Calculated properties

At the DFT (PBEsol) level, the NbTiC2(11-20) surface (R-3m, no. 166) (6.2 Å thin film) shows a nearest-neighbor distance averaged over all atoms of 2.073 angstrom, a separation of the film's two opposite outermost atomic planes of 4.592 angstrom and a minimum nearest-neighbour distance of 2.031 angstrom.